1. Bi₂Pd₃S₆ in P3̄m1, trigonal: rev-vdW-DF2 net spin moment 0.0 μB per atom
2. KGdCu8Mg2Si4Te4Se12 in Pm: HSE06 calculated electronic band gap 1.6 eV
3. Hf₁₂N₁₃ in R3̄, rhombohedral, (314̄2) face: PBEsol surface energy γ 1.7 J/m2
4. Ni₅Pt₃ in R3̄m, rhombohedral: r²SCAN atomic volume 13 Å³ per atom
5. RbFe(CO₃)₂ in R3, rhombohedral: r2SCAN+U+rVV10 maximum on-site magnetic moment 4.05 μB, net magnetization 0.00 T, FM stabilisation energy against the most favourable competing order -15 meV per magnetic atom
6. Pd₂PtAs in Pnma, orthorhombic: r²SCAN net spin moment 0.0 μB per atom
7. BeGa2GeAs4 in I-42m, (102) surface: r2SCAN+rVV10 surface energy γ 1.0 J/m2
8. TiO(OH)2 in P21/c: r2SCAN+rVV10 energy gain on self-trapping of an excess electron 0.60 eV, separation between the self-trapped electron level and the bottom of the conduction band 1.51 eV, E_CBM − E_level for an electron self-trapped on titanium 1.51 eV